DFT results

Crystal, Symmetry, System, Functional, Remark, Result
Nb4N5, I4/m, "(100) surface, 13.7 Å film", TM, doubtful: it includes the strain energy of another functional's geometry, γ_surf 2.13 J/m²
RuIrCu2Al8, P422, "Ag dopant on a Cu site (next to 8 Al and 2 Ru), 1/8 substitution", HSE06, -, energy of substitution 0.99 eV